Q: What does r2SCAN+rVV10 give for monoclinic B4C(010) with a tetragonal WSi2(101) overlayer?
A: The shortest interfacial contact distance is 1.87 Å.

Task: estimate the r2SCAN+rVV10 with HSE06 band edges result for a cubic LuN(100)/trigonal SiO2(01-11) junction.
Answer: valence band offset ΔEv (positive if lower in SiO2) 3.80 eV and conduction band offset ΔEc (positive if lower in SiO2) -3.00 eV

Task: estimate the r2SCAN+rVV10 with HSE06 band edges result for a cubic FeNi3(100) contact on tetragonal Ba3SiO5(001) (remark: this method failed a lab check: a barrier's change between two metals on one substrate).
Answer: Schottky barrier Φn 2.95 eV and Schottky barrier Φp 1.99 eV

Q: What does r2SCAN+rVV10 give for rhombohedral BaTiO3(11-20) with a cubic NiAl(110) overlayer, fit 2?
A: The shortest interfacial contact distance is 1.79 Å and the interfacial dipole shift is 1.32 eV.

Task: estimate the dielectric-dependent PBE0 result for HfSiO4 on top of GaN (remark: a learned potential made the glass).
Answer: calculated Eg,ins 7.56 eV

Task: estimate the r2SCAN meta-GGA result for trigonal Mg2SrO3 (P-3m1).
Answer: magnetization M 0.00 μB/atom

Q: What does r2SCAN+rVV10 give for cubic ZnS(100) with a cubic Cu(100) overlayer?
A: The shortest interfacial contact distance is 2.20 Å and the interfacial dipole shift is -2.07 eV.

Q: What does r2SCAN+rVV10 give for cubic BaO(100) with a cubic YMg(100) overlayer?
A: The shortest interfacial contact distance is 2.17 Å and the interfacial dipole shift is 2.14 eV.

Q: What does r2SCAN+rVV10 with HSE06 band edges give for an orthorhombic NaAlF4(010)/monoclinic InTaO4(110) junction?
A: The valence band offset ΔEv (positive if lower in InTaO4) is -2.69 eV and the conduction band offset ΔEc (positive if lower in InTaO4) is 1.25 eV.

Q: What does r2SCAN meta-GGA give for orthorhombic MnYSi (Pnma)?
A: The magnetization M is 0.00 μB/atom.

Task: estimate the a dielectric-dependent hybrid + spin-orbit coupling result for the LaScO3–LaLuO3 heterointerface, coherently strained to (001)-oriented Ba0.5Sr0.5ZrO3 (remark: this method failed a lab check: barrier for electrons).
Answer: conduction band offset ΔEc (positive if lower in LaScO3) 0.837 eV

Task: estimate the a dielectric-dependent hybrid + spin-orbit coupling result for the SrZrO3–BaZrO3 heterointerface, coherently strained to (001)-oriented SrZrO3.
Answer: valence band offset ΔEv (positive if lower in BaZrO3) -0.119 eV, calculated Eg(SrZrO3) 5.93 eV and calculated Eg(BaZrO3) 5.28 eV